{"formula": "hexagonal aluminum monotelluride (AlTe)", "sg": "No. 194", "xc": "r2SCAN+rVV10", "net magnetization [μB per atom]": 0.00}
{"formula": "tetragonal AgAuGaInTe4", "sg": "No. 82", "xc": "HSE06+D3", "net magnetization [μB per atom]": 0.00}
{"formula": "SiPOF5", "sg": "P21/m", "xc": "r2SCAN+rVV10", "net magnetization [μB per atom]": 0.00}
{"formula": "tetragonal AgIn2La3S8", "sg": "No. 122", "xc": "r2SCAN meta-GGA", "net magnetization [μB per atom]": 0.00}